At the r²SCAN level, Pca2₁ HfO2:N (3.12% anion-site substitution, 1.56% of O sites vacant for charge compensation) (no applied stress, Hf32O61N2 supercell, polarity inversion in 32 f.u. via the lowest-energy unconstrained route found) (remark: not checked against measurements) shows a ferroelectric switching barrier of 56.6 meV per formula unit.

At the r²SCAN level, Sn_i diffusion in 4H-carborundum (path: the lowest for long-range travel within one plane, charge 0) (remark: depends on the cell's size; not checked against measurements) shows a minimum eigenvalue of ΔP_ij = P_ij(saddle) − ⟨P_ij(ground state)⟩, averaged over orientations, P being the elastic dipole tensor (positive for expansion) of -19.1 eV, a middle principal value of the elastic dipole difference between the transition state and the orientational average of the ground state, positive for expansion of -12.3 eV and a max. principal value of the migration dipole tensor, transition state minus orientational average of the ground state (> 0 for expansion) of 33.9 eV.

At the transition-state theory with Eckart tunneling on r2SCAN-D4//ωB97X-D3(BJ) level, the gas-phase oxidative addition MoCp2 + NH3 → MoH(NH2)Cp2 (remark: the same calculation in ωB97M-V missed its lab check on rates; needs a change of spin, so may be far slower; may be far slower at low pressure) shows a log10 of the HPL rate coefficient (cm³ molecule⁻¹ s⁻¹) on the singlet PES at 100 °C of -21.5, a log10 of the HPL rate coefficient (cm³ molecule⁻¹ s⁻¹) on the singlet PES at 200 °C of -20.0, a log10 of the HPL rate coefficient (cm³ molecule⁻¹ s⁻¹) on the singlet PES at 300 °C of -19.0 and a log10 of the HPL rate coefficient (cm³ molecule⁻¹ s⁻¹) on the singlet PES at 400 °C of -18.2.

At the r²SCAN level, an O vacancy holding one H in amorphous In-Ga-Zn oxide (In:Ga:Zn = 2:1:1) (mean over sites) (remark: a learned potential made the glass; not checked against measurements) shows a ΔE_fill per H from H2 gas, empty vacancy q = 0, filled vacancy q = +1, E_F at CBM (negative = energetically favourable) of -0.65 eV and a ΔE_fill per H from H2 gas, empty vacancy q = +2, filled vacancy q = +1, E_F at CBM (negative = energetically favourable) of -0.27 eV.

According to ωB97M-V//ωB97X-D3(BJ), the gas-phase dissociation InMe(SiMe3)⁺ → InMe + SiMe3⁺ (remark: not checked against measurements) has an E_diss at 0 K of 1.83 eV.

At the rev-vdW-DF2 level, AlF* dissociation to Al* and F* on the Mo(321) surface (remark: this method puts whole depositions too far uphill) shows a ΔE of reaction with adsorbates at infinite separation of -0.20 eV.

According to r²SCAN, an O atom (neighbours In at 2.12 Å (which has 5 O), In at 2.17 Å (6 O), In at 2.23 Å (5 O), In at 2.24 Å (6 O); 2.74 Å from the defect) at an O vacancy (charge +1; the missing O was bonded to 4 In; nearest metals In at 2.2 Å, In at 2.2 Å, In at 2.3 Å, In at 2.7 Å and In at 3.8 Å) in amorphous mixed oxide of indium, gallium and zinc in the atomic proportions 4:1:1 (remark: a learned potential made the glass; it may ionize in a larger cell; this form is never the stable one in HSE06) has a spin-up minus spin-down s-electron count in the atomic PAW sphere of 0.009 electrons and a spin-up minus spin-down p occupancy of the atom's PAW sphere of 0.046 electrons.

At the LDA level, w-AlN:Lu with Lu at 8.33% of cation sites ((0001) film, +3% biaxial strain, one Al44Lu4N48 SQS) (remark: not checked against measurements) shows a low-frequency dielectric constant for E ⊥ c, clamped cell of 9.04 and a c-axis static dielectric constant, strain-clamped of 11.46.